Simulation summary

cadmium dichloride, ultrathin sheet by rev-vdW-DF2 -> electron affinity χ 4.27 eV
ordered Ge0.5Si0.5O2(001) surface (P2_1), d_slab = 21.4 Å by DFT-PBE -> electron affinity χ 5.50 eV